Simulation summary

DFT (r2SCAN) predicts that vanadium nitride (VN) (Fm-3m) (shear plane (001), shear direction [110], remaining stresses zero) (remark: in r2SCAN the structure is unstable, or nearly so, even before it's strained; run without spin, though a magnetic state lies lower at the highest stress) has a strain normal to the plane (at 21% shear strain) of 1.2 %, a strain normal to the plane (at 24.5% shear strain) of 1.5 %, a strain normal to the plane (at 28% shear strain) of 1.9 %, a strain normal to the plane (at 31.5% shear strain) of 2.5 %, a strain normal to the plane (at 35% shear strain) of 3.3 % and a strain normal to the plane (at 38.5% shear strain) of 4.7 %.
LDA on r²SCAN+rVV10 geometries predicts that a hexagonal wurtzite Al0.86B0.14N(0001) slab between the N-terminated (111) surfaces of two TiN electrodes shorted together (8 cation layers thick, ordered alloy with zigzag minority-cation chains, rock-salt TiN strained to match the film, single domain) (remark: the same calculation in r2SCAN+rVV10 missed its lab check; an electrode reconstructed; an interface reacted; includes any change in the interface's bonding) has a change in the electron barrier on polarization switching (pointing away from the electrode minus toward it) of 0.05 eV.